DFT results

At the PBEsol level, orthorhombic Co1 Ni4 [Immm, #71] shows a formation energy of 0.0 eV per atom. At the SevenNet-l3i5 (machine-learned potential) level, cubic Cu2 Y1 Zr1 [Fm-3m, #225] (remark: without LO-TO splitting) shows a highest phonon wavenumber at q = 0 (without LO–TO splitting) of 182 1/cm. According to BEEF-vdW, monoclinic C1 Ge2 Si4 Sn1 [Cm, #8] has a formation energy of 0.3 eV per atom. At the LDA level, rhombohedral C2 Nb2 Ti1 [R-3m, #166] (remark: doubtful: it includes the strain energy of another functional's geometry) shows a formation energy of -0.7 eV per atom.